Calculated properties

| formula | case | method | remark | solution energy relative to an isolated Ta atom [eV] |
|---|---|---|---|---|
| interstitial Ta in amorphous Si₃N₄ | q = +3, midgap Fermi level, mean over the most stable site in each supercell | HSE06 on r2SCAN geometries | not checked against measurements; a learned potential made the glass; the guest binds to a flaw of the glass in some cells | -4.86 |